amorphous In-Ga-Zn oxide (In:Ga:Zn = 2:1:3), O atom (neighbours Ga at 1.85 Å (which has 3 O), Zn at 2.01 Å (4 O), In at 2.33 Å (5 O), In at 2.46 Å (6 O); 2.61 Å from the defect) at an O vacancy holding one H (charge -1; as H on metal; the missing O was bonded to 1 Ga and 3 Zn; nearest metals Ga at 1.8 Å, Zn at 1.9 Å, Zn at 2.5 Å, Zn at 2.9 Å and Zn at 3.3 Å)
functional: HSE06 ΔSCF on r²SCAN geometries
remark: not checked against measurements; a learned potential made the glass; it may ionize in a larger cell; metals trap two of the electrons, and in HSE06 such forms are almost never as stable as charge +1; without the cell's charged background, about 0.2 eV higher per unit of positive charge
core-electron binding energy shift ΔCEBE of O 1s from the O mean in the defect-free film: 0.27 eV

HfO2/SiO2 on Si(001), O atom (bonded to 2 Si at 1.61 to 1.65 Å with an angle of 135°; 2.6 Å from the defect's centre; 0.6 Å into the Si from the Si/SiO2 interface at the channel's upper face) at interstitial O (charge 0; 1.4 Å into the amorphous SiO2 from the Si/SiO2 interface at the channel's upper face) in a stack
functional: HSE06 ΔSCF
remark: atoms' shifts narrowly missed their lab check; one small model of the interface; atoms move off their sites
O 1s chemical shift relative to the same atom in the absence of the defect: -0.69 eV

a-ZrO2 on a-Al2O3, O atom (bonded to 3 Zr at 1.99 to 2.12 Å; 2.6 Å from the defect's centre; 1.5 Å into the amorphous ZrO2 from the interface) at an O vacancy (charge +2; 1.9 Å into the amorphous ZrO2 from the interface) in a stack
functional: PBEsol ΔSCF on HSE06 geometries
remark: atoms' shifts narrowly missed their lab check; one small model of the interface; includes a wider rearrangement of the stack; atoms move off their sites; the defect has rebonded away from its first site
O 1s chemical shift relative to the same atom in the absence of the defect: 0.31 eV
ΔEB^initial(O 1s) vs. the same atom without the defect: 0.34 eV
core-hole screening contribution to the O 1s shift with respect to the same atom in the absence of the defect: -0.03 eV

amorphous In-Ga-Zn-O (In:Ga:Zn = 2:3:1), O atom (neighbours Ga at 1.83 Å (which has 4 O), Ga at 1.92 Å (5 O), In at 2.40 Å (6 O)), defect-free, quenched sample 4
functional: HSE06 ΔSCF on r²SCAN geometries
remark: not checked against measurements; a learned potential made the glass
core-electron binding energy shift ΔCEBE of O 1s from the O mean in the defect-free film: -0.27 eV

hydroxylated monoclinic HfO2(001), with 7.6 bridging OH per nm², O atom (bonded to H and C, and to Hf of the surface; donating an H bond to O) of intact adsorbed EtOH, coverage 0.95 per nm²
functional: PBEsol ΔSCF on r²SCAN+rVV10 geometries
remark: not checked against measurements
O 1s binding energy shift referenced to O bonded to H and C in gaseous ethanol: -0.32 eV

amorphous Al2O3 on amorphous SiO2, O atom (bonded to 1 H at 1.01 Å and 2 Al at 1.75 to 1.85 Å; bonded to the added H; 2.3 Å into the amorphous Al2O3 from the interface) at an O vacancy with added 2 H (charge +4; 2.0 Å into the amorphous Al2O3 from the interface) in a stack
functional: HSE06 ΔSCF
remark: atoms' shifts narrowly missed their lab check; one small model of the interface; includes a wider rearrangement of the stack; an unsure alignment; atoms move off their sites; the passivant doesn't stay bonded at the defect
O 1s chemical shift relative to the same atom in the absence of the defect: 3.85 eV

hydroxylated (0001) slab of hexagonal La2O3 (OH coverage: 10.0 nm⁻²), surface O atom (bonded to 2 H and 2 La; donating 2 H bonds to O; 0.3 Å above the adsorbate-free surface's top heavy atom) beside reacted HCl (split into Cl (on La) and H (on O)), coverage 0.83 per nm²
functional: r²SCAN ΔSCF on r²SCAN+rVV10 geometries
remark: its lab check passed, but had no case like this; one of several forms of this termination; the surface is metastable, as it has a lower form; the substrate's O line converged slowly; other products may be lower; a little less sure, as it converged slowly
O 1s binding energy shift relative to the substrate peak: 4.08 eV
relaxation contribution to the O 1s chemical shift with respect to the substrate peak: 1.98 eV

a-Al2O3 on a-InGa3Zn2O8, O atom (bonded to 2 Al at 1.77 to 1.78 Å and 1 Ga at 1.83 Å; 2.4 Å from the defect's centre; 0.2 Å into the amorphous Al2O3 from the interface) at an O vacancy (charge 0; 1.9 Å into the amorphous Al2O3 from the interface) in a stack
functional: r²SCAN ΔSCF on HSE06 geometries
remark: atoms' shifts narrowly missed their lab check; one small model of the interface
O 1s core-electron binding energy shift (ΔCEBE), zeroed at the interior average of the amorphous Al2O3 film without the defect: -0.04 eV